Computed values

DFT-r2SCAN predicts that TiSnPtSe6 (Cm, no. 8) (remark: doubtful) has a me* of 0.54 mₑ.
DFT-PBEsol predicts that the (100) surface of MoCoSi (Pnma, no. 62) (12.1 Å thick) (remark: doubtful: it includes the strain energy of another functional's geometry) has a surface energy γ of 3.45 J m⁻².
RPBE gives Zr at the Nb position in Li2TaNbO6 (R3, no. 146) (substituted fraction x = 1/4) a net spin magnetisation per cell of 0.996 μ_B and a highest spin magnetic moment among all atomic sites of 0.075 μ_B.
MACE-MPA-0+D3(BJ) (machine-learned potential) predicts that VAsO5 (Pmn2_1, no. 31) has a GH of 28.33 GPa and a Hill Young's modulus EH of 72.44 GPa.